First-principles data

1. AlIn₂Sb₃ (space group Imm2): DFT (r2SCAN) (remark: doubtful: it includes the strain energy of another functional's geometry) ΔE_mix vs. Cmcm InSb and Cmcm AlSb 24.62 meV/atom
2. Co₃Pt₂NiSi₃ (space group P3m1): SevenNet-0 (machine-learned potential) E_form -0.45 eV atom⁻¹
3. La₂O (110) surface (space group P4/mmm), 12.8 Å slab: DFT (r2SCAN) WF 2.41 eV
4. Ti2Co (space group I4/mcm), neutral Ti-on-Co antisite, 24-atom cell, Co-rich: DFT (r2SCAN) formation energy 2.15 eV
5. Mo₃PtSeS₃Te₄ (space group R3m): PET-MAD-S 1.6 (machine-learned potential) G_Hill 31.35 GPa, modulus of elasticity (Hill average) 80.86 GPa, C11 106.0 GPa, C12 40.51 GPa, C13 41.29 GPa, C33 119.3 GPa
6. NbW₃S₆Te₂ (space group Cm), neutral S vacancy defect (site 3 of 6), relative to the pure elements, supercell of 24 atoms: HSE06+D3(BJ) (remark: doubtful: it includes the strain energy of another functional's geometry) formation energy 3.52 eV
7. Sc₃InN₄ (space group Cmmm), C-on-N substitution (site 3 of 4), sublattice concentration 1/16: hybrid DFT (HSE06) (remark: doubtful: the run may have ended in a false, metastable or unconverged electronic or spin state) calculated largest spacing between adjacent energy levels near the Fermi level 0.845 eV, total spin magnetic moment of the cell 0.500 Bohr magnetons, maximum local spin moment 0.261 Bohr magnetons
8. Au2In (space group Cmc21), Cd substituting for In, 1 in 12: hybrid DFT (HSE06) (remark: doubtful) substitution energy E_sub 0.13 eV
9. W₂Si₃C₅ (space group Imm2): MACE-MPA-0 (machine-learned potential) mean atomic volume 11.6 A^3/atom
10. KNa₂PO₃S (space group Cm), neutral S vacancy defect, relative to the pure elements, supercell of 32 atoms: DFT (r2SCAN) formation energy 3.38 eV
11. InGaBP3 (space group Imm2), neutral In interstitial, 30-atom cell, from the pure elements: DFT (LDA) (remark: doubtful: it includes the strain energy of another functional's geometry) formation energy 0.92 eV
12. PdPt₅Cu₄ (space group P2/m): hybrid DFT (HSE06) (remark: doubtful: the k-mesh, or the interpolation on it, may be too coarse) average DOS within approximately ±0.4 eV of the Fermi level 0.557 states/eV per atom